Calculated properties

## isolated Ni⁰–Zn⁰ atom pair, lowest-energy electronic solution found, interaction potential in units of the bare nucleus–nucleus Coulomb energy
scalar-relativistic r2SCAN results
remark: not checked against measurements
screening function of the repulsive pair potential at 0.6 Å: 0.0343
screening function of the repulsive pair potential at 0.7 Å: 0.0237
screening function of the repulsive pair potential at 0.8 Å: 0.0163
screening function of the repulsive pair potential at 0.9 Å: 0.0110
screening function of the repulsive pair potential at 1 Å: 0.00746
screening function of the repulsive pair potential at 1.1 Å: 0.00505

## adsorbate-free Mo(110) surface, ordered monolayer of the phosphonic acid C8H19O3P (R-PO(OH)2 → RPO3H* + ½ H2, R = octyl), 1-molecule cell, 4.77 molecules/nm²
BEEF-vdW on rev-vdW-DF2 geometries results
remark: this kind of calculation missed its lab check; such changes were mostly too negative
work function change upon coating: -2.58 eV

## tetragonal SrPt2Cd4 (#136), structure optimized with r2SCAN
PBEsol + Boltzmann transport with a constant mean free path results
remark: the same calculation in r2SCAN missed its lab check
apparent carrier concentration from the magnitude of the mean Hall coefficient at 295 K: 22.3 ×10²² cm⁻³
μ_H(295 K) per nm of mean free path: 0.188 cm²/(V s)

## gas-phase reaction Ga(OMe)3 + H2S → Ga(OMe)2(SH) + MeOH
CCSD(T)//PBE0-D3(BJ) results
remark: not checked against measurements; the reactants first form a complex; the barrier from the reactants' complex may be much higher
single-step enthalpy of the transition state relative to separated reactants at 298 K: -17.5 kJ/mol

## amorphous SiO2 with 1.4 free OH per nm², etch step (*O)2SiF2 + H2O(g) → (*O)SiF2(OH) + *OH (H2O breaking the Si-O back bond; once the site has reacted with 1 HF), at the Si that starts bonded to F at 1.58, F at 1.58, O at 1.59 and O at 1.60 Å, whose 1.60 Å bond breaks, 1.45 nm² cell
r2SCAN+rVV10 results
remark: one patch of a glass that a learned potential made; one site of one small amorphous model; the surface is metastable, as it has a lower form
position of the slab's highest filled level prior to reaction, with the vacuum level set to zero: -8.13 eV
E_LUMO (slab, before reaction, vs. vacuum): -2.26 eV
change in outward dipole moment per cell from the initial surface to the transition state: 0.17 e Å

## the reaction SiF2* → SiF* + F* on W(110)
RPBE//rev-vdW-DF2 results
activation energy (E_a) relative to the adsorbed reactant state: 0.18 eV
apparent activation barrier, referenced to the gas-phase reactant: -1.82 eV

## the aqueous equilibrium [SrF(H2O)7]⁺ ⇌ [SrF(OH)(H2O)6] + H⁺
r2SCAN-D4/SMD//B3LYP-D4 with 12 explicit outer waters results
remark: the same calculation in ωB97M-V/SMD missed its lab check; the method's mean absolute error on like measurements is 2.6 log units
pK_a at 25 °C: 10.6

## bare (010) surface of NiSi (space group Pnma, b < a and b < c), surface Ni atom (bonded to 5 Si, and to 2 C of the adsorbate; 0.2 Å above the adsorbate-free surface's top heavy atom) beside reacted MgCp2 (split into C5H5Mg (on Ni) and C5H5 (on Ni and Si)), adsorption density 0.89 nm⁻²
r2SCAN ΔSCF on r2SCAN+rVV10 geometries results
remark: its lab check passed, but had no case like this; the thin slab distorts; the surface is metastable, as it has a lower form; its calibration, in a metal, may not carry over; other products may be lower
Fermi-referenced Ni 2p3/2 XPS binding energy calibrated to a single measured peak: 852.81 eV

## amorphous In-Ga oxide (In:Ga = 1:1), O atom (bonded to 2 In and 1 Ga; 3.09 Å from the defect) at an O vacancy (charge +2; the missing O was bonded to 2 In and 1 Ga; nearest metals In at 2.2 Å, In at 2.4 Å, Ga at 2.8 Å, Ga at 3.1 Å and Ga at 3.4 Å)
DFT-r2SCAN results
remark: such values missed their lab check; a learned potential made the glass; includes a lasting rearrangement of the glass
¹⁷O C_Q: 5.39 MHz
electric field gradient asymmetry parameter: 0.46

## low-density a-InGaZnO4 (ρ = 5.24 g/cm³), O atom (bonded to 2 In, 1 Ga and 1 Zn; to 2 In and 1 Ga without the defect; 3.64 Å from the defect) at an O vacancy holding two H (charge +2; as one H on metal and a hydroxyl; the missing O was bonded to 2 Ga and 2 Zn; nearest metals Ga at 1.8 Å, Ga at 1.9 Å, Zn at 2.6 Å, Zn at 3.4 Å and Zn at 3.6 Å)
DFT-r2SCAN results
remark: not checked against measurements; a learned potential made the glass; includes a lasting rearrangement of the glass; without the cell's charged background, about 0.2 eV higher per unit of positive charge; with the core hole its sign may differ
initial-state O 1s core-level binding energy shift relative to the O average in the defect-free film: -0.31 eV
ΔE_B(O 1s, initial state) with respect to the same site in the defect-free cell: 0.19 eV

## the gas-phase reaction AlBr3(OMe2) → AlBr3 + Me2O
a collision-limit estimate on CCSD(T)//PBE0-D3(BJ) results
remark: not checked against measurements
upper-bound log10 k(p→∞) at 200 °C, with k in s⁻¹: 3.2
upper-bound log10 k(p→∞) at 300 °C, with k in s⁻¹: 5.8
upper-bound log10 k(p→∞) at 400 °C, with k in s⁻¹: 7.6

## H/Si(110) surface, H-covered everywhere but the reaction site, reaction GeH3* + H* → GeH2* + H2(g) (elimination from an adsorbed fragment; the group's H leaves with the other site's H) at two bonded surface atoms (Si-GeH3 and Si-H), 1.25 nm² simulation cell
transition-state theory on RPBE//r2SCAN+rVV10 results
remark: not checked against measurements; may be too high, as the path was followed without spin
log10(k/s⁻¹) at 400 °C: -3.1
log10(k/s⁻¹) at 600 °C: 0.6
log10(k/s⁻¹) at 800 °C: 3.0
log10(k/s⁻¹) at 1000 °C: 4.6

## wurtzite ZnO (P63mc), N on O's site next to a vacancy of O, charge -1, atom: O with 4 Zn at 1.96 to 2.03 Å, 3.2 Å from the defect
r2SCAN ΔSCF results
remark: such values missed their lab check
O 1s BE shift vs. pristine crystal: -0.63 eV
O 1s BE shift due to initial-state effects, relative to the perfect lattice: -0.52 eV
final-state contribution to the O 1s core-level shift relative to the perfect crystal: -0.11 eV

## SiF(CH3)2 adsorbed on Pt(111)
rev-vdW-DF2 results
shortest Si–Pt bond length between adsorbate and surface: 2.34 Å
r(C–Si) within the adsorbate: 1.87 Å
r(Si–F) within the adsorbate: 1.63 Å

## Si-O bond breaking by HF + H3O⁺ (aqueous, SiO_xN_y cluster model Si(NH2)(OH)2-OSiH3), explicit solvation by 3 extra waters, 1 molar etchant in preassociated form, associative channel
ωB97M-V/C-PCM//B3LYP-D4 results
remark: this method missed its lab check; the change with temperature is unreliable; probably overstates the barrier, as another protonated group would leave first
lg(k/s⁻¹) per bond from Eyring theory at 80 °C and c(preassociated etchant) = 1 mol/L: 8.0

## lone copper (Cu) atom on free-standing pristine monolayer 1H-MoS2, lattice stretched 2% in both in-plane directions
r2SCAN+rVV10 results
remark: not checked against measurements
penetration barrier through the sheet from the landing site: 3.22 eV

## cubic LiAu3 (#221), structure optimized with r2SCAN
r2SCAN + spin-orbit coupling results
⟨v_F⟩: 9.83 ×10⁵ m/s

## MgO (magnesium monoxide), As dopant on a Mg site (As_Mg), charge state +3, free-carrier scattering neglected
r2SCAN + T-matrix and Boltzmann transport results
remark: this method missed its lab check on dopants that give free carriers; the defect's scattering is probably a little low
defect concentration at which κ_latt(300 K) is 10% below its defect-free value: 2.7e+19 cm⁻³
defect concentration at which κ_latt(300 K) is 50% below its defect-free value: 4e+20 cm⁻³

## rupture of the Si–N bond of Si(NH2)2(OH)-NHSiH3 (a model cluster for silicon nitride) by a water molecule with the aid of ethane-1,2-diamine in aqueous solution, 3 added explicit waters, c(etchant) = 1 mol/L, along the associative path
ωB97M-V/SMD//B3LYP-D4 results
remark: this method missed its lab check
Gibbs free energy change for forming the third intermediate (adduct) from the isolated reactants at 25 °C: 16.6 kJ/mol
Gibbs free energy of the fourth transition state (Si-N bond cleavage) relative to the separated reactants at 25 °C: 27.4 kJ/mol
Gibbs free energy of the product complex relative to the separated reactants at 25 °C: -14.3 kJ/mol

## Si dangling bond (backed by two Si and one O) with B in place of the Si near the interface of Al2O3 on Si(001), 0.6 Å deep in Si, interface 2, bottom Si(001)/Al2O3 interface
DFT-HSE06 results
remark: one site in one model
net spin magnetic moment in charge state -2: 0.00 μB
shortest bond distance from the B atom, to a neighbouring Si, charge state -2: 1.964 Å
IAO charge of the B atom, charge state -2: -0.56 e
highest Hirshfeld atomic spin density, on B, q = -2: -0.15 μB

## reaction O2* → 2 O* on Ru(0001) precovered with 1.3 dmbd per nm², 1.59 nm² cell, dmbd: 2,3-dimethylbutadiene
harmonic transition-state theory on rev-vdW-DF2 results
remark: this method missed its lab check on clean surfaces' barriers; any barrier to entering the layer is left out
log10(s_r) at 300 °C, with s_r the reactive sticking coefficient without blocking by the layer: 0.0

## bare amorphous HfO2, etch step *HfBr2 + HBr(g) → *HfBr2-Br + H (on 1 O) (HBr splitting its H-Br bond; once the site has reacted with 2 HBr), 1.19 nm² cell
ωB97M-V//r2SCAN+rVV10 results
remark: not checked against measurements; a barrierless path may exist; a higher saddle may lie on the way; one patch of a glass that a learned potential made; other bonds change too; the product isn't quite the equation's
activation energy of the reverse reaction: 1.57 eV

## unsupported (100) nanosheet of 2 cation layers taken from the Pbcn polymorph of TiO2 (isostructural with α-PbO2), Miller indices referred to a 4.5 × 5.5 × 4.9 Å cell, clean surface
HSE06 on r2SCAN+rVV10 geometries results
remark: not checked against measurements; the film left that phase as it relaxed, and what it became depends on the search; these methods wrongly put other TiO2 phases below rutile
energy difference ΔE relative to the bulk tetragonal rutile (P42/mnm) phase: 979.0 meV per cation

## AlAs (aluminium arsenide), C dopant on an Al site (C_Al), electrically neutral, paramagnetic with 1 unpaired e⁻
PBEsol (partly with r2SCAN force constants) + T-matrix and Boltzmann transport results
remark: the same calculation in r2SCAN missed its lab check; leaves out scattering by the defect's spin or reorientation; the change in the bonds probably reaches beyond the atoms calculated; from a small supercell, whose images affect the defect strongly
κ_L at room temperature with 1 × 10¹⁷ defects/cm³: 70.5 W/(m·K)
300 K lattice thermal conductivity at a defect density of 1E18 cm-3: 70.0 W/(m·K)
κ_L at room temperature with 1 × 10¹⁹ defects/cm³: 65.9 W/(m·K)
lattice contribution to the thermal conductivity at room temperature with 1 × 10²⁰ defects per cm³: 45.7 W/(m·K)
κ_ph (T = 300 K, n_def = 1 × 10²¹ cm⁻³): 19.6 W/(m·K)